alpha-Al2O3, calcium–vacancy defect pair (Ca_Al–V_O) by HSE06 => pair binding energy (positive means attraction) for E_F at the VBM 0.71 eV, pair binding energy (positive means attraction) for E_F at midgap 1.64 eV, pair binding energy (positive means attraction) for E_F at the CBM 0.30 eV, pair binding energy (positive means attraction) for neutral pair from neutral constituents 4.70 eV
quartz (O2Si) (space group P3_221), aluminum–nitrogen defect pair (Al_Si–N_O) by r2SCAN (remark: the host may rearrange around Al_Si–N_O(+2)) => pair binding energy (positive means attraction) for (Al_Si-N_O)^{2+} from Al_Si^{+} + N_O^{+} 1.03 eV
4H-CSi (space group P6_3mc), titanium–vacancy defect pair (Ti_Si–V_Si) by HSE06 (remark: Ti_Si–v_Si(-4) may not be converged; Ti_Si–v_Si can rearrange into a lower defect; v_Si can rearrange into a lower defect) => pair binding energy (positive means attraction) for (Ti_Si-V_Si)^{4-} from Ti_Si^{-} + V_Si^{3-} 0.53 eV
cubic O3Y2, aluminum–fluorine defect pair (Al_Y–F_O) by HSE06 => pair binding energy (positive means attraction) for (Al_Y-F_O)^{2+} from Al_Y^{+} + F_O^{+} 0.30 eV, pair binding energy (positive means attraction) for (Al_Y-F_O)^{+} from Al_Y^{0} + F_O^{+} 0.52 eV, pair binding energy (positive means attraction) for (Al_Y-F_O)^{0} from Al_Y^{0} + F_O^{0} 0.61 eV, pair binding energy (positive means attraction) for (Al_Y-F_O)^{-} from Al_Y^{0} + F_O^{-} 0.67 eV
monoclinic HfO2 (space group P21/c), S on O's site next to interstitial F by HSE06 (remark: S_O–F_i(+6) can rearrange into a lower defect; S_O–F_i(+6) may not be converged; S_O–F_i can rearrange into a lower defect; S_O(+8) may not be converged; F_i(+1) can rearrange into a lower defect; F_i can rearrange into a lower defect) => pair binding energy (positive means attraction) for Fermi level at the host's own trapped hole's level 0.93 eV
m-O2Zr, lanthanum–silicon defect pair (La_Zr–Si_Zr) by HSE06 (remark: the host may rearrange around La_Zr–Si_Zr(+1)) => pair binding energy (positive means attraction) for (La_Zr-Si_Zr)^{+} from La_Zr^{0} + Si_Zr^{+} 0.86 eV
A-type La2O3, nitrogen–vacancy defect pair (N_O–V_La) by HSE06 => pair binding energy (positive means attraction) for (N_O-V_La)^{3-} from N_O^{0} + V_La^{3-} 0.03 eV, pair binding energy (positive means attraction) for (N_O-V_La)^{4-} from N_O^{-} + V_La^{3-} -0.71 eV
HfO4Zr (space group Pc), tungsten–vacancy defect pair (W_Hf–V_Hf), alloy in an ordered configuration by r2SCAN (remark: some electrons of W_Hf–v_Hf(-7) may be the host's own; W_Hf–v_Hf(-7) may not be converged; W_Hf–v_Hf can rearrange into a lower defect; some electrons of W_Hf(-3) may be the host's own; v_Hf can rearrange into a lower defect; a level of W_Hf–v_Hf may be missing) => pair binding energy (positive means attraction) for (W_Hf-V_Hf)^{7-} from W_Hf^{3-} + V_Hf^{4-} -0.96 eV